DFT results

We ran HSE06 ΔSCF on r2SCAN+rVV10 geometries on a C atom (bonded to H, N and C; one of 2 alike) of intact adsorbed pyridine on amorphous Si3N4 terminated with 4.3 F and 4.3 NH per nm² (adsorbate coverage of 0.86 per nm²) (remark: not checked against measurements; one small patch, and a learned potential made the glass; the surface is metastable, as it has a lower form; less sure, as electrons probably drifted into a level that the hole pulls down) and found that its core-level C 1s binding-energy shift (relative to C bonded to H, N and C in gaseous pyridine) is 0.54 eV.